First-principles data

Task: estimate the GGA-PBEsol result for Nb<sub>5</sub>Ge in Cmmm.
Answer: cell volume per atom 16.9 Å³ per atom

Q: What does r²SCAN give for Ga<sub>2</sub>CuCaSi in C2?
A: The cell volume per atom is 17.7 Å³ per atom.

Q: What does MACE-MPA-0 (machine-learned potential) give for Fe<sub>2</sub>TiTa<sub>5</sub> in P-4m2?
A: The cell volume per atom is 16.0 Å³ per atom.

Q: What does LAK give for Pb<sub>2</sub>Rh<sub>2</sub>TiHfLi<sub>2</sub> in P-4m2?
A: The cell volume per atom is 17.3 Å³ per atom.

Task: estimate the GGA-PBEsol result for ScAsO<sub>3</sub> in R3m.
Answer: cell volume per atom 14.3 Å³ per atom

Q: What does r²SCAN give for AlAu<sub>2</sub>Ca<sub>2</sub> in C2/c?
A: The cell volume per atom is 23.3 Å³ per atom.

Q: What does r²SCAN give for Au<sub>4</sub>Pd<sub>3</sub>TiSc in Cm?
A: The cell volume per atom is 16.4 Å³ per atom.

Q: What does r2SCAN+D3(BJ)-ATM give for Sn<sub>2</sub>La<sub>4</sub>O in I4/mmm?
A: The cell volume per atom is 29.6 Å³ per atom.

Q: What does PET-MAD-S 1.6 (machine-learned potential) give for Sn<sub>2</sub>Zn<sub>2</sub>CaBa in P-3m1 (remark: doubtful: it relaxed to a cell whose proportions differ from the given one's by over 8%)?
A: The cell volume per atom is 28.0 Å³ per atom.

Q: What does rev-vdW-DF2 give for Al2InGaSe2S2 in Cm?
A: The cell volume per atom is 23.9 Å³ per atom.

Task: estimate the GGA-PBEsol result for AlCsTe<sub>2</sub> in I4/mcm.
Answer: cell volume per atom 35.5 Å³ per atom

Task: estimate the SevenNet-0 (machine-learned potential) result for V4Cr in R-3m.
Answer: cell volume per atom 13.0 Å³ per atom

Q: What does MACE-MPA-0 (machine-learned potential) give for BaAg2SiSe2Te2 in Fmm2?
A: The cell volume per atom is 30.0 Å³ per atom.

Task: estimate the r2SCAN+D3(BJ) result for Bi<sub>2</sub>Ti<sub>6</sub>P in P-62m.
Answer: cell volume per atom 17.8 Å³ per atom

Task: estimate the HSE result for Sr<sub>2</sub>GeO<sub>4</sub> (strontium orthogermanate) in Fddd.
Answer: cell volume per atom 16.1 Å³ per atom

Task: estimate the GGA-PBEsol result for CdCu<sub>2</sub>SiS<sub>2</sub>Te<sub>2</sub> in Fmm2.
Answer: cell volume per atom 22.7 Å³ per atom

Q: What does GGA-PBEsol give for Ag<sub>6</sub>Rh<sub>2</sub>NdLa<sub>7</sub> in Fmm2?
A: The cell volume per atom is 26.1 Å³ per atom.

Q: What does r²SCAN give for RuBa<sub>2</sub>NaO<sub>6</sub> in Fm-3m?
A: The cell volume per atom is 14.0 Å³ per atom.

Task: estimate the MACE-MPA-0 (machine-learned potential) result for Ti2NiAs in P21/m.
Answer: cell volume per atom 14.8 Å³ per atom

Q: What does r²SCAN give for V<sub>2</sub>TiC<sub>2</sub> in Immm?
A: The cell volume per atom is 11.1 Å³ per atom.

Task: estimate the GGA-PBEsol result for Pt<sub>2</sub>Rh<sub>2</sub>TiScMg<sub>2</sub> in P-42m.
Answer: cell volume per atom 15.3 Å³ per atom

Q: What does optB88-vdW give for Cu<sub>3</sub>VZr<sub>2</sub> in R-3m?
A: The cell volume per atom is 15.6 Å³ per atom.

Q: What does HSE give for SnRu<sub>2</sub>La<sub>2</sub>Si in P4mm?
A: The cell volume per atom is 23.2 Å³ per atom.

Task: estimate the HSE result for Co<sub>4</sub>Au<sub>3</sub>NaO<sub>8</sub> in Imm2.
Answer: cell volume per atom 10.9 Å³ per atom

Q: What does GGA-PBEsol give for In<sub>2</sub>Ni<sub>2</sub>Mg<sub>3</sub> in R-3m?
A: The cell volume per atom is 17.3 Å³ per atom.

Task: estimate the PET-OMat-S (machine-learned potential) result for Al<sub>4</sub>Cu<sub>3</sub>Ag<sub>2</sub>Ti in Cm.
Answer: cell volume per atom 15.5 Å³ per atom

Q: What does r²SCAN give for Al<sub>4</sub>N<sub>2</sub>PAs in P3m1?
A: The cell volume per atom is 15.5 Å³ per atom.

Task: estimate the GGA-PBEsol result for Y<sub>4</sub>Ba<sub>2</sub>Se<sub>5</sub>S in C2/m.
Answer: cell volume per atom 25.7 Å³ per atom

Task: estimate the r²SCAN result for VMoGe4 in Cmme.
Answer: cell volume per atom 14.8 Å³ per atom

Task: estimate the SevenNet-l3i5 (machine-learned potential) result for MnFe2Ge in Fm-3m.
Answer: cell volume per atom 11.6 Å³ per atom

Task: estimate the GGA-PBEsol result for AlPt<sub>5</sub> in P4/mmm.
Answer: cell volume per atom 14.7 Å³ per atom

Q: What does r²SCAN give for CuSr<sub>2</sub>Si in R3m?
A: The cell volume per atom is 31.5 Å³ per atom.